At the transition-state theory on r2SCAN+rVV10 level, MoCl5 adsorbed on a full inhibitor layer of acetic acid (bound by AcOH + OH* → C2H3O2* + H2O; 6.7 per nm²), less one molecule per cell, on a-HfO2 with an OH site density of 6.7 sites/nm² (1.19 nm² surface unit cell, gas-phase pressure of 10 Pa) (remark: not checked against measurements; one patch of a glass that a learned potential made; with estimated vibrations) shows a log10 of the equilibrium site occupancy (fraction of sites) by the intact molecule at 400 °C, neglecting reactions of -4.3.